First-principles data

Crystal	Symmetry	Theory	ρ_calc [g cm⁻³]	Energy above the convex hull of competing phases [meV atom⁻¹]
Hg3ZnI4	P-1	r²SCAN+D4	6.76	22